{"formula": "substitutional Nb on one Si site 1.5 Å below the Si-terminated IrSi(011) surface", "case": "indexed with b < a < c", "xc": "RPBE on rescaled rev-vdW-DF2 geometries", "remark": "the same calculation in rev-vdW-DF2 missed its lab check on pure metals; a whole plane shifted sideways, so it may depend on the slab's size; reference state: a whole plane shifted sideways, so it may depend on the slab's size", "segregation energy (from the like site 4.5 Å deep, negative if this site is favored) [eV]": 0.08}
{"formula": "α-cristobalite SiO2(101) with 4.9 single silanols per nm²", "case": "N atom (in a molecule with no bond to the surface; bonded to H and 2 C; accepting an H bond from O) of intact adsorbed HNEt2, coverage 0.61 per nm²", "xc": "PBEsol ΔSCF on r²SCAN+rVV10 geometries", "remark": "not checked against measurements; at best metastable, as a reacted form is lower", "core-level N 1s binding-energy shift (relative to N bonded to H and 2 C in gaseous HNEt2) [eV]": 0.75}
{"formula": "dissociation of adsorbed SiH3CH3 into adsorbed CH3 and SiH3 on the Si-terminated Mo5Si3(110) surface", "xc": "optB88-vdW//rev-vdW-DF2", "remark": "not checked against measurements", "reaction energy (each species adsorbed separately) [eV]": -0.23}
{"formula": "alpha-Al2O3", "sg": "R-3c", "case": "La on Al's site next to Zr on Al's site, charge 0, spin 1/2, about C3 symmetry, nucleus: Al with 6 O at 1.83 to 2.00 Å, 2.89 Å from the atom with the most spin, mean of 3 alike", "xc": "DD-PBE0 on HSE06 geometries", "quadrupole coupling eQVzz/h of ²⁷Al [MHz]": 4.07, "net spin on the atom (in its Voronoi cell) [electrons]": 0.002}
{"formula": "hydrolytic cleavage of the Si-C bond in aqueous Si(CH3)(OH)2-CH3 (a cluster representing a low-k OSG dielectric)", "case": "3 further explicit H2O molecules, in water alone, dissociative path", "xc": "ωB97M-V/SMD//B3LYP-D4", "remark": "this method missed its lab check", "gas-phase electronic part of the Gibbs energy barrier at 25 °C [kJ/mol]": 154.6, "continuum solvation part of the Gibbs energy barrier at 25 °C [kJ/mol]": 2.9, "zero-point part of the Gibbs energy barrier at 25 °C [kJ/mol]": -1.3, "thermal enthalpy part of the Gibbs energy barrier at 25 °C [kJ/mol]": -3.7, "entropic (-TΔS) part of the Gibbs energy barrier at 25 °C [kJ/mol]": 50.3}
{"formula": "the reaction Hf(CH2)(CH3)Cp2* → Hf(CH3)Cp2* + CH2* on Si-terminated HfSi(210) (axes b < c < a)", "xc": "r²SCAN+rVV10//rev-vdW-DF2", "remark": "the same calculation in rev-vdW-DF2 missed its lab check", "activation barrier from the adsorbed reactant [eV]": 0.98}
{"formula": "short-circuited Ru(0001)/wurtzite Al0.67Sc0.33N(0001)/Ru(0001) capacitor", "case": "8 cation planes thick, ordered alloy with zigzag chains of the rarer cation, hcp Ru strained to fit the film, abrupt single-domain model, with 1 N added for each outermost cation at its top interface, polarized toward the top interface", "xc": "HSE06 band edges on the r²SCAN+rVV10 line-up", "remark": "this method missed its lab check", "electron barrier (interface that the polarization points away from) [eV]": 1.88, "electron barrier (interface that the polarization points toward) [eV]": 2.31, "hole barrier (interface that the polarization points away from) [eV]": 2.41, "hole barrier (interface that the polarization points toward) [eV]": 1.98}
{"formula": "heterostructure of monolayer SnS2 on polar monolayer CuBiP2S6", "case": "polar layer strained to fit √3×√3 on 1×1 cells rotated by 30°, upon reversing its dipole from pointing away from SnS2 to pointing toward it", "xc": "HSE06-D3(BJ) on r²SCAN+rVV10 geometries", "remark": "not checked against measurements", "change in the electrostatic potential step (vacuum above minus below) [V]": 0.645}
{"formula": "adsorbed CH3CH2O on Mo(110) with preadsorbed (CH3)3CN at 2.9 per nm²", "case": "1.75 nm² of surface per periodic cell", "xc": "rev-vdW-DF2", "shortest bond from adsorbate O to surface Mo [Å]": 2.15, "C-H bond length within the adsorbate [Å]": 1.10, "C-C bond length within the adsorbate [Å]": 1.51, "C-O bond length within the adsorbate [Å]": 1.45}
{"formula": "amorphous Ga-Zn oxide (Ga:Zn = 5:1)", "case": "Zn atom (bonded to 4 O; 2.64 Å from the defect) at interstitial H (charge +1; as a hydroxyl; nearest metals Ga at 2.3 Å, Ga at 2.4 Å, Ga at 2.6 Å, Zn at 2.6 Å and Ga at 3.1 Å)", "xc": "LAK on r²SCAN geometries", "remark": "such values missed their lab check; a learned potential made the glass", "quadrupole coupling C_Q of ⁶⁷Zn [MHz]": -26.7}
{"formula": "wurtzite AlN", "sg": "P63mc", "case": "B on Al's site next to interstitial N, charge +3, Cs symmetry, local vibrational mode: the 5th highest of 5, mostly of atoms other than the defect's N and B, in a phonon gap", "xc": "r²SCAN", "remark": "the structure may be metastable in r2SCAN", "share of the mode's kinetic energy (on an N 1.45 Å from the defect's B, the higher in share of 2 such)": 0.16, "share of the mode's kinetic energy (on an N 1.45 Å from the defect's B, the lower in share of 2 such)": 0.12, "share of the mode's kinetic energy (on a nearby Al, the higher in share of 2 such)": 0.10, "share of the mode's kinetic energy (on an N 1.35 Å from the defect's N)": 0.09, "share of the mode's kinetic energy (on the defect's B)": 0.07, "share of the mode's kinetic energy (on a nearby Al, the lower in share of 2 such)": 0.06}
{"formula": "magnesium oxide", "sg": "Fm-3m, cubic", "case": "C_O, net spin moment: 1 μB for charge +5, 0 μB for charge +4", "xc": "HISS", "remark": "it has rearranged away from the named sites; one charge is never the lowest (negative U); an unsure charge correction; such values missed their lab check", "vertical emission energy if radiative (electron capture at charge +5) [eV]": 5.28, "vertical photoionization energy (hole release from charge +5) [eV]": 2.53}